Calculated properties

Calculations on monoclinic Rb3Sm2HoTe6 [C2/m] with r2SCAN+rVV10 yield a m_e*[100] of 0.42 m_0, an electron mass parallel to the b-axis of 0.42 m_0 and a m_e* (⊥ ab) of 0.72 m_0.
Calculations on monoclinic SrY2IrO6 [P21/c] with r2SCAN meta-GGA yield a stiffness coefficient c46 of 4.4 GPa.
Calculations on ZnSO4 [Cmcm] with r2SCAN meta-GGA yield a K/μ of 1.78, a longitudinal sound velocity v_L of 5.86 km/s, a transverse speed of sound of 3.32 km/s, a Debye velocity of 3.69 km/s, a Debye characteristic temperature of 493 K and a minimum lattice thermal conductivity of 1.4 W/mK.
Calculations on monoclinic CaScAlSiO6 [C2] with r2SCAN meta-GGA yield a K/μ of 1.75, a longitudinal sound velocity v_L of 7.87 km/s, a transverse speed of sound of 4.48 km/s, a Debye velocity of 4.98 km/s, a Debye characteristic temperature of 653 K and a minimum lattice thermal conductivity of 1.8 W/mK.
With r2SCAN meta-GGA, we obtain for monoclinic LiSmP4O12 [C2/c] a stiffness coefficient c46 of 3.9 GPa.
With r2SCAN+U, we obtain for Li3Cr2O5 [P-1] a Cr 3d orbital occupancy per atom of 4.1, a normalized first moment of the occupied Cr 3d projected density of states about the VBM of -2.82 eV, an O 2p orbital occupancy per atom of 5.1 and a normalized first moment of the occupied O 2p projected density of states about the VBM of -3.42 eV.
With r2SCAN meta-GGA, we obtain for orthorhombic Ca2PdAu3 [Pmm2] a mean interband ε″ (800–2500 nm) of 14.
Calculations on ScCu6Ga6 [Immm] with r2SCAN meta-GGA yield a bare Drude plasma energy of 5.44 eV, a smallest principal Drude plasma energy ħω_p of 5.19 eV, a ħω of the lowest plasmon of 14.80 eV, a plasmonic FOM (−Re ε/Im ε) at 633 nm of 0.07, an opaque-surface solar absorptance α_sol of 35 % and a visible light transmittance of a 10 nm film of 18 %.